Simulation summary

With DFT-r2SCAN, we obtain for TiIr<sub>7</sub> (space group Fm-3m) a ΔH<sub>f</sub> of -0.41 eV per atom. Calculations on LiTcO<sub>4</sub> (space group P-1) with DFT-r2SCAN yield an atomic volume of 14.2 Å³/atom. Calculations on MgTa2N3 (space group P63/mcm) with DFT-HSE06 yield a computed band gap of 0.16 eV. With DFT-HSE06, we obtain for K<sub>3</sub>CuTe<sub>2</sub> (space group R-3c) a computed lowest direct bandgap of 3.06 eV, a computed E<sub>g</sub> (with SOC) of 2.66 eV, a crystal density of 2.91 g/cm^3 and a decomposition energy (negative if stable) of 20 meV/atom. With DFT-r2SCAN, we obtain for YbIr2 (space group Fd-3m) a crystal density of 17.40 g/cm^3 and a total DOS at the Fermi energy of 2.16 per eV per atom. With r2SCAN+rVV10, we obtain for CuAl4P7 (space group I41/a) a crystal density of 2.68 g/cm^3, a decomposition energy (negative if stable) of 116 meV/atom and an E<sub>coh</sub> per atom of 4.08 eV per atom. Calculations on Ga<sub>3</sub>VO<sub>7</sub> (space group R3m) with DFT-r2SCAN yield an atomic volume of 11.9 Å³/atom. With DFT-HSE06, we obtain for Sn(OH)F (space group P2<sub>1</sub>2<sub>1</sub>2<sub>1</sub>) a computed lowest direct bandgap of 3.90 eV and a computed E<sub>g</sub> (with SOC) of 3.44 eV.